Q: What does r2SCAN meta-GGA give for an O atom (bonded to 2 Ga and 1 Zn; 2.91 Å from the defect) at an O vacancy holding two H (charge 0; as two H on metals; the missing O was bonded to 2 Ga and 2 Zn; nearest metals Ga at 1.8 Å, Zn at 2.1 Å, Ga at 2.7 Å, Zn at 2.7 Å and Zn at 3.6 Å) in low-density amorphous structure of InGaZnO$_{4}$ at 5.24 grams per cubic centimetre (remark: not checked against measurements; a learned potential made the glass; includes a lasting rearrangement of the glass; with the core hole its sign may differ)?
A: The initial-state ΔBE(O 1s) vs. the O mean in the defect-free film is -0.04 eV and the initial-state ΔBE(O 1s) vs. the same atom without the defect is -0.43 eV.

Task: estimate the r2SCAN+rVV10 result for a surface Si atom (bonded to 4 O; 2.9 Å below the surface's top heavy atom; one of 4 alike) of α-cristobalite SiO$_{2}$(101) surface with 4.9 single silanol groups per nm².
Answer: minimum Si–O bond length 1.61 angstrom and maximum bond distance r$_{max}$(Si–O) 1.62 angstrom

Q: What does ωB97M-V//r2SCAN+rVV10 give for the reaction SiMe3(NMe2) → SiMe3* + NMe2* (opening one of the surface's Si-Si bonds; SiMe3(NMe2) = (dimethylamino)trimethylsilane) on H-terminated Si(100)-(2×1), one H per surface dimer atom (1.18 nm² cell) (remark: not checked against measurements)?
A: The reaction energy with the products still adsorbed, referenced to the separated reactants is -0.12 eV.

Task: estimate the transition-state theory on optB88-vdW//r2SCAN+rVV10 result for methoxo(methyl)bis(methylcyclopentadienyl)hafnium adsorbed on a full inhibitor layer of pyridine (bound by pyridine → pyridine*; 2.5 per nm²) on bare Ru(0001) (1.57 nm² cell) (remark: not checked against measurements; with estimated vibrations).
Answer: Arrhenius activation energy E$_{a}$,des for desorption of the intact molecule, T = 250 °C 0.93 eV, log10 k$_{des}$ (k$_{des}$ in s⁻¹) for desorption of the intact molecule at 150 °C 7.7, log10 k$_{des}$ (k$_{des}$ in s⁻¹) for desorption of the intact molecule at 250 °C 9.8 and log10 k$_{des}$ (k$_{des}$ in s⁻¹) for desorption of the intact molecule at 350 °C 11.2

Q: What does HSE06-D3(BJ)//r2SCAN+rVV10 give for the reaction N-Si(SiCl3)Cl2* + H → N-Si(SiCl3)Cl* + HCl (ligand's removal by a hydrogen atom; following N-H* + Si2Cl6 → N-Si(SiCl3)Cl2* + HCl; the grafted Si is bonded to one NH of the surface; SiCl3 = trichlorosilyl) on β-Si$_{3}$N$_{4}$ (0001) surface with NH$_{2}$ and NH densities of 6.0 and 6.0 nm⁻², respectively (1.50 nm² cell) (remark: not checked against measurements)?
A: The pre-reaction adsorption energy, negative when bound is -0.03 eV, the energy of the separated products relative to the separated reactants is 0.13 eV, the energy change from separated reactants to products still adsorbed on the surface is -0.04 eV and the ΔE$_{des}$ of the gaseous product is 0.17 eV.

Task: estimate the HISS result for substitutional N on the O site (N$_\text{O}$) in monoclinic hafnium oxide in P2$_{1}$/c (on the O site with 3 Hf neighbours at a mean 2.08 Å, net spin 1 μB at charge +4 and 0 μB at charge +3, in a metastable form at charge +4) (remark: it has rearranged away from the named sites; one charge is never the lowest (negative U); such values missed their lab check).
Answer: vertical emission energy for radiative electron capture at charge state +4 3.40 eV and vertical photoionisation energy for electron release from charge state +3 6.39 eV